Calculated properties

When calcium replacing strontium (6-fold site) in Sr₂PH (P3m1) (substitution level 1/18) is calculated with PBEsol, the theoretical max. energy gap near E_F is 1.488 eV and the theoretical HOMO-LUMO gap is 1.488 eV.

When neutral sulfur on the tin site in PbSnSSe (R3m) (vs. pure elements, 28 atoms/cell) is calculated with SCAN (remark: doubtful: it includes the strain energy of another functional's geometry), the formation energy is 1.84 eV.

When scotlandite (lead(II) sulfite) is calculated with PBE+rVV10L (remark: doubtful: it includes the strain energy of another functional's geometry), the formation energy is -1.39 eV atom⁻¹. Measurements on PbSO3 (phase not stated) find a formation enthalpy of -1.389 eV/atom (298 K).

When the (100) face of lithium nickelate (C2/m) (t_film = 4.7 Å) is calculated with LDA, the highest spin magnetic moment among all atomic sites is 0.598 Bohr magnetons.

We ran PBE0@PBE on a nanosheet of Zr₂SSe₃ (Cm) (2L) and found that its theoretical band-gap energy is 2.07 eV.

We ran PET-OMat-S (machine-learned potential) on titanium replacing lanthanum in 2H-lanthanum dibromide (substitution level 1/8) (remark: doubtful: it includes the strain energy of another functional's geometry) and found that its substitution energy is 2.49 eV.

We ran PBE on the (010) face of magnesium germanium phosphide (Pna2₁) (t_film = 16.3 Å) and found that its γ_surf is 0.59 J/m2.

When Si5Ge3 (P-43m) is calculated with revTPSS, the average volume per atom is 21.2 A^3/atom.

We ran PBE on a neutral carbon vacancy defect in TaNbC (tantalum niobium carbide) (P3m1) (27-atom supercell) and found that its average outward displacement of the defect's nearest neighbors is 0.050 Å and its maximum host-atom displacement is 0.053 Å.

When the (100) face of MnP-type platinum monogermanide (t_film = 5.7 Å) is calculated with LDA, the vacuum work function is 5.23 eV.

When nickel monosilicide (Pmmn) is calculated with vdW-DF-cx, the density of states within about 0.2 eV of the Fermi energy is 0.273 states/eV per atom and the mean Fermi speed is 5.872 10⁵ m/s.

When a slab model of the (110) surface of aluminum arsenide (thickness of about 14 Å, with substitution of the outermost As by Sb) is calculated with revPBE+D3, the CBM depth below vacuum is 4.14 eV.

We ran PBE on zinc replacing lithium in Li₂PbTa₂O₇ (lithium lead tantalum oxide) (I4/mmm) (substitution level 1/4) (remark: doubtful: it includes the strain energy of another functional's geometry) and found that its substitution energy is 2.75 eV.

When bismuth replacing sulfur (site 1 of 4) in HgMg₄ZnS₄Se₂ (Cm) (substitution level 1/8) is calculated with PBE, the total spin moment per cell is 1 Bohr magnetons and the highest spin magnetic moment among all atomic sites is 0.191 Bohr magnetons.

When the (010) face of Mg₂Zn₃Te₅ (magnesium zinc telluride) (R3m) (t_film = 6.6 Å) is calculated with HSE06+D3(BJ)-ATM, the valence band maximum below the vacuum level is 5.98 eV.

We ran PBE on nitrogen replacing carbon in hafnium monocarbide (I4/mmm) (-0.8% biaxial strain in the (001) plane, 1/16 doping) and found that its density of states within about 0.4 eV of the Fermi energy is 0.143 states/eV per atom.